{"formula": "Na5Gd4Si4O16F", "sg": "No. 82", "xc": "r²SCAN", "formation energy [eV per atom]": -3.15}
{"formula": "scandium zirconium nitride Sc4ZrN5", "sg": "No. 139", "xc": "r²SCAN", "formation energy [eV per atom]": -2.16}